Compound, System, Functional, Remark, Result
amorphous InGaZnO4 of low density (5.53 g/cm³), "Ga atom (neighbours O at 1.90, 1.93, 1.93 and 1.98 Å; H at 1.68 Å; nearest metal Zn at 3.03 Å; 1.68 Å from the defect) at an O vacancy holding one H (charge -1; as H on metal; the missing O was bonded to 2 In and 1 Ga; nearest metals In at 1.4 Å, In at 2.1 Å, Ga at 2.7 Å, Ga at 3.2 Å and Zn at 3.2 Å)", r²SCAN, "such values missed their lab check; a learned potential made the glass; it may ionize in a larger cell; metals trap two of the electrons, and in HSE06 such forms are almost never as stable as charge +1", nuclear quadrupole coupling constant C_Q of ⁷¹Ga 12.7 MHz; quadrupolar asymmetry parameter ηQ 0.12
amorphous In-Ga-O with In:Ga = 1:5, "Ga atom (bonded to 4 O; 2.28 Å from the defect) at an O vacancy (charge +2; the missing O was bonded to 3 Ga; nearest metals Ga at 2.0 Å, Ga at 2.2 Å, Ga at 2.3 Å, Ga at 3.2 Å and Ga at 3.9 Å)", LAK on r²SCAN geometries, such values missed their lab check; a learned potential made the glass, nuclear quadrupole coupling constant C_Q of ⁷¹Ga -32.2 MHz